Simulation summary

rhombohedral Pb$_{2}$NaCsF$_{6}$ in R3 by SevenNet-0 (machine-learned potential) => lowest Γ-point phonon frequency excluding acoustic modes (imaginary reported as negative) 44.55 1/cm
orthorhombic Al$_{2}$LiNaSe$_{4}$ in C222$_{1}$ by PBEsol => lowest Γ-point phonon frequency excluding acoustic modes (imaginary reported as negative) 21.95 1/cm
trigonal Al$_{2}$GaP$_{3}$ in P3m1, on the lattice of GaAl2As3 by PBE => lowest Γ-point phonon frequency excluding acoustic modes (imaginary reported as negative) 88.08 1/cm
orthorhombic PtCo$_{3}$Si$_{8}$ in Cmmm by SevenNet-l3i5 (machine-learned potential) => lowest Γ-point phonon frequency excluding acoustic modes (imaginary reported as negative) 60.83 1/cm
CdMgI$_{4}$, two-dimensional crystal by PBE+D3 => lowest Γ-point phonon frequency excluding acoustic modes (imaginary reported as negative) 52.37 1/cm
trigonal ZnAgLaAs$_{2}$ in P3m1, +3.6% shear strain between [1-100] and [0001] by PBEsol => lowest Γ-point phonon frequency excluding acoustic modes (imaginary reported as negative) 54.28 1/cm
orthorhombic PdCo$_{5}$ in Amm2 by MEAM (force field) => lowest Γ-point phonon frequency excluding acoustic modes (imaginary reported as negative) 97.82 1/cm
IrCu in P-6m2 by PBE => lowest Γ-point phonon frequency excluding acoustic modes (imaginary reported as negative) 97.68 1/cm
orthorhombic Ge$_{2}$HfTiO$_{6}$ in Amm2, on the lattice of Sn2HfTiO6 by PBEsol => lowest Γ-point phonon frequency excluding acoustic modes (imaginary reported as negative) -199.3 1/cm, average high-frequency dielectric constant 6.003, direction-averaged n(0) 2.450
monoclinic Hg$_{3}$Cd$_{3}$S$_{5}$Se in Cm by Stillinger-Weber (force field) => lowest Γ-point phonon frequency excluding acoustic modes (imaginary reported as negative) 51.50 1/cm
trigonal ZnCdS$_{2}$ in P3m1, -2% biaxial strain in the (11-20) plane by Stillinger-Weber (force field) => lowest Γ-point phonon frequency excluding acoustic modes (imaginary reported as negative) 108.7 1/cm
2H-SiGe, -3.6% uniaxial strain along [0001] by PBEsol => lowest Γ-point phonon frequency excluding acoustic modes (imaginary reported as negative) 46.36 1/cm